{"compound": "Ga3PdY2Zn4", "space_group": "P-4m2, No. 115", "method": "DFT (r2SCAN)", "unscreened free-carrier plasma energy ħω_p [eV]": 5.09, "smallest eigenvalue of the unscreened plasma frequency tensor [eV]": 4.98, "energy of the lowest plasmon mode [eV]": 13.80, "plasmonic quality factor −ε_1/ε_2 at 633 nm": 0.28, "fraction of incident sunlight absorbed by an opaque specimen [%]": 38, "luminous transmittance T_lum for a 10 nm thin film [%]": 31}
{"compound": "CNb2Se2", "space_group": "R-3m, No. 166", "method": "r2SCAN+rVV10", "unscreened free-carrier plasma energy ħω_p [eV]": 3.17, "smallest eigenvalue of the unscreened plasma frequency tensor [eV]": 1.30, "energy of the lowest plasmon mode [eV]": 21.48, "fraction of incident sunlight absorbed by an opaque specimen [%]": 53, "luminous transmittance T_lum for a 10 nm thin film [%]": 37, "hyperbolic bandwidth [eV]": 0.00}
{"compound": "GeSc2Se", "space_group": "Pmmn, No. 59", "method": "DFT (r2SCAN)", "unscreened free-carrier plasma energy ħω_p [eV]": 2.16, "smallest eigenvalue of the unscreened plasma frequency tensor [eV]": 1.93, "energy of the lowest plasmon mode [eV]": 17.52, "fraction of incident sunlight absorbed by an opaque specimen [%]": 56, "luminous transmittance T_lum for a 10 nm thin film [%]": 33, "hyperbolic bandwidth [eV]": 0.00}
{"compound": "B5Rh3W2", "space_group": "Imm2, No. 44", "method": "DFT (r2SCAN)", "unscreened free-carrier plasma energy ħω_p [eV]": 3.96, "smallest eigenvalue of the unscreened plasma frequency tensor [eV]": 3.56, "fraction of incident sunlight absorbed by an opaque specimen [%]": 41, "luminous transmittance T_lum for a 10 nm thin film [%]": 18, "hyperbolic bandwidth [eV]": 0.00, "mean imaginary part of the interband dielectric function from 800 to 2500 nm": 41}
{"compound": "LaScIr", "space_group": "Pnma", "method": "DFT (r2SCAN)", "unscreened free-carrier plasma energy ħω_p [eV]": 2.82, "smallest eigenvalue of the unscreened plasma frequency tensor [eV]": 2.56, "energy of the lowest plasmon mode [eV]": 11.49, "fraction of incident sunlight absorbed by an opaque specimen [%]": 46, "luminous transmittance T_lum for a 10 nm thin film [%]": 31, "hyperbolic bandwidth [eV]": 0.00}
{"compound": "CaLa2Rh", "space_group": "R-3m, No. 166", "method": "DFT (r2SCAN)", "unscreened free-carrier plasma energy ħω_p [eV]": 3.04, "smallest eigenvalue of the unscreened plasma frequency tensor [eV]": 2.75, "energy of the lowest plasmon mode [eV]": 9.94, "plasmonic quality factor −ε_1/ε_2 at 633 nm": 0.20, "fraction of incident sunlight absorbed by an opaque specimen [%]": 44, "luminous transmittance T_lum for a 10 nm thin film [%]": 40}
{"compound": "Ga3Ge2La2", "space_group": "C2/m, No. 12", "method": "DFT (r2SCAN)", "unscreened free-carrier plasma energy ħω_p [eV]": 3.58, "smallest eigenvalue of the unscreened plasma frequency tensor [eV]": 2.92, "energy of the lowest plasmon mode [eV]": 13.70, "fraction of incident sunlight absorbed by an opaque specimen [%]": 46, "luminous transmittance T_lum for a 10 nm thin film [%]": 19, "hyperbolic bandwidth [eV]": 0.00}
{"compound": "Cu2LaPd", "space_group": "Cmcm, No. 63", "method": "DFT (r2SCAN)", "unscreened free-carrier plasma energy ħω_p [eV]": 3.90, "smallest eigenvalue of the unscreened plasma frequency tensor [eV]": 2.82, "energy of the lowest plasmon mode [eV]": 11.87, "plasmonic quality factor −ε_1/ε_2 at 633 nm": 0.18, "fraction of incident sunlight absorbed by an opaque specimen [%]": 41, "luminous transmittance T_lum for a 10 nm thin film [%]": 29}